tetragonal Co2HfSi2 (cobalt hafnium silicide) (I4/mmm, tetragonal), Ga incorporated on the Si sublattice, 1 out of 10
functional: r2SCAN+SOC
density of states within about 0.4 eV of the Fermi level: 0.477 states/eV per atom

ZrSn4S7Se3 (P3m1), neutral S interstitial, 45-atom cell
functional: r2SCAN+D3(BJ)
largest shift of a host atom: 1.006 Å

orthorhombic intermetallic Ca5Au2Sn (Fmmm, orthorhombic), Zn incorporated on the Au sublattice, 1 out of 8
functional: hybrid DFT (HSE06)
density of states within about 0.4 eV of the Fermi level: 0.463 states/eV per atom

BaInSb (Pnma), Si substituting for Sb, 1 in 8
functional: hybrid DFT (HSE06)
calculated gap between filled and empty levels: 0.000 eV

tetragonal intermetallic Zr2AgIn (110) surface (P4/mmm, tetragonal), 8.8 Å thick
functional: vdW-DF-C09
work function: 3.6 eV

monoclinic MgCdZnTe3 (magnesium cadmium zinc telluride) (Cm, monoclinic)
functional: DFT (PBEsol)
formation energy: -0.5 eV per atom

triclinic Ta2AgF12 (tantalum silver fluoride) (P-1, triclinic), nanosheet, 1L nanosheet
functional: DFT-LDA
cleavage energy: 0.3 J/m²

orthorhombic intermetallic Pd2In (010) surface (Pnma, orthorhombic), 10.4 Å thick
functional: r2SCAN+SOC
calculated band gap: 0.0 eV